the study of a defect (r2SCAN+rVV10, against HSE06's band edges) predicts that interstitial H in HgGaGeI [Pmma] has a mid-gap defect formation energy in the most favourable chemical-potential limit of 0.39 eV.
the study of a defect (r2SCAN+rVV10, against HSE06's band edges) gives the H interstitial (H_i) in indium monoselenide [P-3m1] a mid-gap defect formation energy in the most favourable chemical-potential limit of 1.74 eV.
the study of a defect (r2SCAN+rVV10, against HSE06's band edges, with one trapped carrier's self-interaction removed) predicts that substitutional Li on the Mg site (LiMg) in Mg4As2Te [Fd-3m] has a mid-gap defect formation energy in the most favourable chemical-potential limit of 0.53 eV.
the study of a defect (r2SCAN+rVV10, against HSE06's band edges) predicts that the Cl interstitial (Cl_i) in beryllium aluminate [Fd-3m] has a mid-gap defect formation energy in the most favourable chemical-potential limit of 9.79 eV and an interstitial incorporation energy of chlorine from its elemental phase, with the Fermi level at the centre of the band gap of 8.59 eV.